1. Cd2SiGeO6 in R-3: GGA-PBEsol calculated VBM–CBM gap 1.8 eV